Simulation summary

Formula, Symmetry, Case, Method, Remark, Result
monoclinic hafnium(IV) oxide, P2_1/c, "strontium-tantalum pair (Sr_Hf–Ta_Hf), charge -1, atom: Ta with 7 O at 1.90 to 2.25 Å, part of the defect", r2SCAN, -, net Bader charge on Ta in the ground state 2.91 e
"TaN(100) (cubic, clean, distorted)", -, "surface Ta atom (bonded to 5 N, and to Cl and Ti of the adsorbate; 0.5 Å below the adsorbate-free surface's top heavy atom; one of 2 alike) beside intact adsorbed TiCl4, coverage 0.65 per nm²", r²SCAN on r²SCAN+rVV10 geometries, "the thin slab distorts; the surface is metastable, as it has a lower form", Ta Bader charge (ground state) 1.80 e; Bader charge of Ta with the core hole (hole charge included) 1.33 e